Calculated properties

## Fr2KI3 (P-3m1), ordered, space group P-3m1, 17% unlike pairs
DFT (r2SCAN) results
V/N: 56.0 A^3/atom

## La2LuSn2 (Immm)
DFT (r2SCAN) results
V/N: 31.8 A^3/atom

## Mg4Pd3In (P4/mmm), +1.2% uniaxial strain along [001]
DFT (PBEsol) results
V/N: 16.9 A^3/atom

## ZrTi2Si2 (P4/mbm), -2% strain applied along the [001] axis
DFT (PBEsol) results
V/N: 15.7 A^3/atom